Simulation summary

Q: What does PBEsol give for Bi2GaTi3Zr3 (#189)?
A: The computed band gap Eg is 0.00 eV.

Task: estimate the HSE06 result for a (100) slab of Cu5Ge (#12) (11.4 Å slab).
Answer: computed band gap Eg 0.00 eV

Task: estimate the PBEsol result for a (100) slab of Ga2Sc2La (#139) (8.8 Å slab).
Answer: near-Fermi-level density of states (DOS, window half-width ≈ 0.2 eV) 1.239 states/eV per atom

Task: estimate the HISS result for a Ru(Ta) center in double perovskite strontium aluminum tantalate (on 1 of 4 sublattice sites).
Answer: computed energy separation between the highest filled and lowest empty states 3.678 eV, M_tot per cell 3 μ_B and highest spin magnetic moment among all atomic sites 1.890 μ_B